Task: estimate the r2SCAN + T-matrix and Boltzmann transport result for a substitutional Er impurity at the Ge site in zincblende GeSi (1×10²⁰ cm⁻³ of off-center erbium in the +1 charge state, ordered host model, no scattering by free electrons or holes) (remark: this method missed its lab check on dopants that give free carriers; the real, disordered material conducts heat much less well; sensitive to a small gap between the defect's levels).
Answer: lattice thermal conductivity at room temperature with a boundary scattering length of 20 nm 6.48 W/(m·K), lattice thermal conductivity at room temperature with a boundary scattering length of 100 nm 11.2 W/(m·K) and lattice thermal conductivity at room temperature with a boundary scattering length of 1000 nm 16.2 W/(m·K)

Q: What does PBEsol (partly with r2SCAN force constants) + T-matrix and Boltzmann transport give for La_{In} in hexagonal InN (defect charge q = 0, orientation-averaged) (remark: the same calculation in r2SCAN missed its lab check; the host's gap nearly or wholly closes in this functional)?
A: The κL at room temperature with 1 × 10¹⁷ defects/cm³ is 112 W/(m·K), the κ_lat(300 K) at a defect concentration of 1×10¹⁸ cm⁻³ is 111 W/(m·K), the 300 K lattice thermal conductivity at a defect density of 1E19 cm-3 is 100 W/(m·K), the lattice contribution to the thermal conductivity at room temperature with 1 × 10²⁰ defects per cm³ is 64.7 W/(m·K) and the phonon thermal conductivity at room temperature and a defect density of 1 × 10²¹ cm⁻³ is 23.0 W/(m·K).

Task: estimate the PBEsol (partly with r2SCAN force constants) + T-matrix and Boltzmann transport result for Pd_{Si} in 4H-SiC [P6₃mc] (4H polytype, Si(h) site, q = +2, no phonon-carrier scattering, defect concentration 1×10²⁰ cm⁻³) (remark: the same calculation in r2SCAN missed its lab check on dopants that give free carriers; the defect's scattering is probably a little low; from a small supercell, whose images affect the defect strongly).
Answer: in-plane (⊥ c) lattice thermal conductivity at room temperature 158 W/(m·K) and c-axis lattice thermal conductivity κL at room temperature 141 W/(m·K)

Q: What does PBEsol (partly with r2SCAN force constants) + T-matrix and Boltzmann transport give for Sb on Mg's site in MgO [Fm-3m] (charge -1, no free-carrier scattering, 1e20 defects/cm³) (remark: the same calculation in r2SCAN missed its lab check on dopants that give free carriers; the defect's scattering is probably a little low; may not be converged in the phonon mesh)?
A: The lattice thermal conductivity at room temperature with a boundary scattering length of 20 nm is 13.5 W/(m·K), the lattice thermal conductivity at room temperature with a boundary scattering length of 100 nm is 18.1 W/(m·K) and the lattice thermal conductivity at room temperature with a boundary scattering length of 1000 nm is 20.9 W/(m·K).

Q: What does PBEsol (partly with r2SCAN force constants) + T-matrix and Boltzmann transport give for Cd_{In} in c-In₂O₃ (In site with C2 symmetry, charge state -1, free-carrier scattering neglected) (remark: the same calculation in r2SCAN missed its lab check on dopants that give free carriers; the defect's scattering is probably a little low)?
A: The κL at room temperature with 1 × 10¹⁷ defects/cm³ is 12.8 W/(m·K), the κ_lat(300 K) at a defect concentration of 1×10¹⁸ cm⁻³ is 12.8 W/(m·K), the 300 K lattice thermal conductivity at a defect density of 1E19 cm-3 is 12.7 W/(m·K), the lattice contribution to the thermal conductivity at room temperature with 1 × 10²⁰ defects per cm³ is 12.3 W/(m·K) and the phonon thermal conductivity at room temperature and a defect density of 1 × 10²¹ cm⁻³ is 10.1 W/(m·K).

Task: estimate the PBEsol (partly with r2SCAN force constants) + T-matrix and Boltzmann transport result for Cr on Zn's site in wurtzite ZnO [P63mc] (charge +1, 3 unpaired electrons, no free-carrier scattering, 1e20 defects/cm³) (remark: the same calculation in r2SCAN missed its lab check on dopants that give free carriers; the defect's scattering is probably a little low; leaves out scattering by the defect's spin or reorientation; the force constants are rough; sensitive to a small gap between the defect's levels).
Answer: in-plane (⊥ c) lattice thermal conductivity at room temperature 27.3 W/(m·K) and c-axis lattice thermal conductivity κL at room temperature 31.7 W/(m·K)

Q: What does HSE06 (partly with r2SCAN force constants) + T-matrix and Boltzmann transport give for Se_{N} in β-Si₃N₄ [P6₃/m] (isotropic average, defects of charge -1 at the N(2c) site on the C3 axis, excluding scattering by free carriers) (remark: the same calculation in r2SCAN missed its lab check on dopants that give free carriers; the defect's scattering is probably a little low; may not be converged in the phonon mesh; this method makes the pure crystal's conductivity far too high)?
A: The κL at room temperature with 1 × 10¹⁷ defects/cm³ is 203 W/(m·K), the κ_lat(300 K) at a defect concentration of 1×10¹⁸ cm⁻³ is 196 W/(m·K), the 300 K lattice thermal conductivity at a defect density of 1E19 cm-3 is 154 W/(m·K) and the lattice contribution to the thermal conductivity at room temperature with 1 × 10²⁰ defects per cm³ is 73.6 W/(m·K).

Q: What does HSE06 (partly with r2SCAN force constants) + T-matrix and Boltzmann transport give for W_{Ge} in rutile GeO₂ (+1 charge state with 1 unpaired spin, without phonon-carrier scattering, isotropic average) (remark: the same calculation in r2SCAN missed its lab check on dopants that give free carriers; the defect's scattering is probably a little low; leaves out scattering by the defect's spin or reorientation)?
A: The κL at room temperature with 1 × 10¹⁷ defects/cm³ is 52.4 W/(m·K), the κ_lat(300 K) at a defect concentration of 1×10¹⁸ cm⁻³ is 52.2 W/(m·K), the 300 K lattice thermal conductivity at a defect density of 1E19 cm-3 is 50.2 W/(m·K), the lattice contribution to the thermal conductivity at room temperature with 1 × 10²⁰ defects per cm³ is 40.1 W/(m·K) and the phonon thermal conductivity at room temperature and a defect density of 1 × 10²¹ cm⁻³ is 21.1 W/(m·K).

Task: estimate the PBEsol (partly with r2SCAN force constants) + T-matrix and Boltzmann transport result for Oᵢ in cubic AlSb (neutral charge state, defect density 1×10²⁰ cm⁻³) (remark: the same calculation in r2SCAN missed its lab check; from a small supercell, whose images affect the defect strongly; rough, as an atom is too loosely held to be harmonic).
Answer: lattice thermal conductivity at room temperature with a boundary scattering length of 20 nm 3.92 W/(m·K), lattice thermal conductivity at room temperature with a boundary scattering length of 100 nm 7.93 W/(m·K) and lattice thermal conductivity at room temperature with a boundary scattering length of 1000 nm 14.2 W/(m·K)

Q: What does r2SCAN + T-matrix and Boltzmann transport give for C_{O} in corundum-type Ga₂O₃ (q = -1, S = 1/2, no electron-phonon scattering, defect density 1e20 cm⁻³, orientational average) (remark: this method missed its lab check on dopants that give free carriers; the defect's scattering is probably a little low; leaves out scattering by the defect's spin or reorientation; the change in the bonds probably reaches beyond the atoms calculated)?
A: The lattice thermal conductivity at room temperature with a boundary scattering length of 20 nm is 5.69 W/(m·K), the lattice thermal conductivity at room temperature with a boundary scattering length of 100 nm is 8.76 W/(m·K) and the lattice thermal conductivity at room temperature with a boundary scattering length of 1000 nm is 12.9 W/(m·K).

Task: estimate the HSE06 (partly with r2SCAN force constants) + T-matrix and Boltzmann transport result for interstitial C in zinc-blende InP [F-43m] (charge +2, no free-carrier scattering) (remark: the same calculation in r2SCAN missed its lab check on dopants that give free carriers; the defect's scattering is probably a little low; from a small supercell, whose images affect the defect strongly).
Answer: κL at room temperature with 1 × 10¹⁷ defects/cm³ 69.2 W/(m·K), κ_lat(300 K) at a defect concentration of 1×10¹⁸ cm⁻³ 57.3 W/(m·K), 300 K lattice thermal conductivity at a defect density of 1E19 cm-3 35.8 W/(m·K) and lattice contribution to the thermal conductivity at room temperature with 1 × 10²⁰ defects per cm³ 16.9 W/(m·K)

Task: estimate the r2SCAN + T-matrix and Boltzmann transport result for Niᵢ in cassiterite (SnO₂) (defect conc. 1E20/cm3, q = +2, 2 unpaired e⁻, directional avg., excl. free-carrier scattering) (remark: this method missed its lab check on dopants that give free carriers; the defect's scattering is probably a little low; leaves out scattering by the defect's spin or reorientation).
Answer: lattice thermal conductivity at room temperature with a boundary scattering length of 20 nm 9.48 W/(m·K), lattice thermal conductivity at room temperature with a boundary scattering length of 100 nm 16.4 W/(m·K) and lattice thermal conductivity at room temperature with a boundary scattering length of 1000 nm 25.2 W/(m·K)

Q: What does r2SCAN + T-matrix and Boltzmann transport give for Ca_{C} in C [Fd-3m] (charge state +2, 2 unpaired electrons, free-carrier scattering neglected, defect concentration 1 × 10²⁰ cm⁻³) (remark: this method missed its lab check on dopants that give free carriers; leaves out scattering by the defect's spin or reorientation; may not be converged in the phonon mesh; rough, as its spin state depends on the k-points)?
A: The lattice thermal conductivity at room temperature with a boundary scattering length of 20 nm is 59.2 W/(m·K), the lattice thermal conductivity at room temperature with a boundary scattering length of 100 nm is 152 W/(m·K) and the lattice thermal conductivity at room temperature with a boundary scattering length of 1000 nm is 280 W/(m·K).

Q: What does HSE06 (partly with r2SCAN force constants) + T-matrix and Boltzmann transport give for Mn_{Hf} in baddeleyite-type HfO₂ (charge -2, 5 unpaired electrons, no free-carrier scattering, 1×10²⁰ defects/cm³, axes a < b < c) (remark: the same calculation in r2SCAN missed its lab check on dopants that give free carriers; the defect's scattering is probably a little low; leaves out scattering by the defect's spin or reorientation; the host's anharmonic force constants fit less well than usual)?
A: The lattice thermal conductivity κ_lat in the [100] direction at room temperature is 11.8 W/(m·K), the b-axis lattice thermal conductivity κ_lat at room temperature is 12.5 W/(m·K) and the κph (⊥ ab, T = 300 K) is 10.1 W/(m·K).

Task: estimate the HSE06 (partly with r2SCAN force constants) + T-matrix and Boltzmann transport result for Coᵢ in diamond-cubic Ge (charge state +1, 2 unpaired electrons, free-carrier scattering neglected, defect concentration 1 × 10²⁰ cm⁻³) (remark: the same calculation in r2SCAN missed its lab check on dopants that give free carriers; leaves out scattering by the defect's spin or reorientation).
Answer: lattice thermal conductivity at room temperature with a boundary scattering length of 20 nm 7.77 W/(m·K), lattice thermal conductivity at room temperature with a boundary scattering length of 100 nm 16.6 W/(m·K) and lattice thermal conductivity at room temperature with a boundary scattering length of 1000 nm 30.2 W/(m·K)

Q: What does HSE06 (partly with r2SCAN force constants) + T-matrix and Boltzmann transport give for Gd_{In} in GaInZnO₄ [R3m] (ordered structural model, uncharged defect, orientation-averaged) (remark: the same calculation in r2SCAN missed its lab check; the real, disordered material conducts heat much less well)?
A: The κL at room temperature with 1 × 10¹⁷ defects/cm³ is 24.6 W/(m·K), the κ_lat(300 K) at a defect concentration of 1×10¹⁸ cm⁻³ is 24.6 W/(m·K), the 300 K lattice thermal conductivity at a defect density of 1E19 cm-3 is 24.3 W/(m·K), the lattice contribution to the thermal conductivity at room temperature with 1 × 10²⁰ defects per cm³ is 22.3 W/(m·K) and the phonon thermal conductivity at room temperature and a defect density of 1 × 10²¹ cm⁻³ is 16.1 W/(m·K).

Q: What does r2SCAN + T-matrix and Boltzmann transport give for Sb_{Zn} in zinc-blende ZnSe (defects of charge +1 at 1 × 10²⁰ cm⁻³, no scattering by free electrons or holes) (remark: this method missed its lab check on dopants that give free carriers; the defect's scattering is probably a little low)?
A: The lattice thermal conductivity at room temperature with a boundary scattering length of 20 nm is 3.20 W/(m·K), the lattice thermal conductivity at room temperature with a boundary scattering length of 100 nm is 5.29 W/(m·K) and the lattice thermal conductivity at room temperature with a boundary scattering length of 1000 nm is 7.40 W/(m·K).

Task: estimate the PBEsol (partly with r2SCAN force constants) + T-matrix and Boltzmann transport result for W_{Ga} in zinc-blende GaSb [F-43m] (charge state +1, 2 unpaired electrons, free-carrier scattering neglected, defect concentration 1 × 10²⁰ cm⁻³) (remark: the same calculation in r2SCAN missed its lab check on dopants that give free carriers; the defect's scattering is probably a little low; leaves out scattering by the defect's spin or reorientation; the host's gap nearly or wholly closes in this functional).
Answer: phonon thermal conductivity at room temperature with defect-induced force-constant changes but no mass difference 17.3 W/(m·K)

Q: What does r2SCAN + T-matrix and Boltzmann transport give for Sr_{Si} in diamond cubic Si [Fd-3m] (q = +1, spin 1/2, with off-center relaxation of Sr, phonon-electron scattering omitted) (remark: this method missed its lab check on dopants that give free carriers; leaves out scattering by the defect's spin or reorientation; rough, as its spin state depends on the k-points; rough, as an atom is too loosely held to be harmonic)?
A: The κL at room temperature with 1 × 10¹⁷ defects/cm³ is 163 W/(m·K), the κ_lat(300 K) at a defect concentration of 1×10¹⁸ cm⁻³ is 154 W/(m·K), the 300 K lattice thermal conductivity at a defect density of 1E19 cm-3 is 114 W/(m·K) and the lattice contribution to the thermal conductivity at room temperature with 1 × 10²⁰ defects per cm³ is 45.3 W/(m·K).

Task: estimate the r2SCAN + T-matrix and Boltzmann transport result for interstitial B in zinc-blende GaP [F-43m] (charge +1, no free-carrier scattering, 1e20 defects/cm³) (remark: this method missed its lab check on dopants that give free carriers; the defect's scattering is probably a little low).
Answer: lattice thermal conductivity at room temperature with a boundary scattering length of 20 nm 5.87 W/(m·K), lattice thermal conductivity at room temperature with a boundary scattering length of 100 nm 11.0 W/(m·K) and lattice thermal conductivity at room temperature with a boundary scattering length of 1000 nm 16.9 W/(m·K)

Task: estimate the r2SCAN + T-matrix and Boltzmann transport result for La_{Ga} in hexagonal GaN (1 × 10²⁰ cm⁻³ defects in the +1 charge state, 1 unpaired electron each, excluding scattering by free carriers) (remark: this method missed its lab check on dopants that give free carriers; the defect's scattering is probably a little low; leaves out scattering by the defect's spin or reorientation; rough, as its electronic state depends on the k-points; sensitive to a small gap between the defect's levels).
Answer: in-plane (⊥ c) lattice thermal conductivity at room temperature 67.6 W/(m·K) and c-axis lattice thermal conductivity κL at room temperature 68.5 W/(m·K)

Q: What does HSE06 (partly with r2SCAN force constants) + T-matrix and Boltzmann transport give for Zr_{Al} in α-Al₂O₃ (charge q = 0, spin moment 1 μB, orientationally averaged) (remark: the same calculation in r2SCAN missed its lab check; leaves out scattering by the defect's spin or reorientation)?
A: The κL at room temperature with 1 × 10¹⁷ defects/cm³ is 37.3 W/(m·K), the κ_lat(300 K) at a defect concentration of 1×10¹⁸ cm⁻³ is 37.1 W/(m·K), the 300 K lattice thermal conductivity at a defect density of 1E19 cm-3 is 35.1 W/(m·K), the lattice contribution to the thermal conductivity at room temperature with 1 × 10²⁰ defects per cm³ is 26.3 W/(m·K) and the phonon thermal conductivity at room temperature and a defect density of 1 × 10²¹ cm⁻³ is 12.4 W/(m·K).

Q: What does r2SCAN + T-matrix and Boltzmann transport give for Ag_{Al} in w-AlN (defect conc. 1E20/cm3, q = +1, 3 unpaired e⁻, directional avg., excl. free-carrier scattering) (remark: this method missed its lab check on dopants that give free carriers; the defect's scattering is probably a little low; leaves out scattering by the defect's spin or reorientation)?
A: The lattice thermal conductivity at room temperature with a boundary scattering length of 20 nm is 27.8 W/(m·K), the lattice thermal conductivity at room temperature with a boundary scattering length of 100 nm is 55.0 W/(m·K) and the lattice thermal conductivity at room temperature with a boundary scattering length of 1000 nm is 82.2 W/(m·K).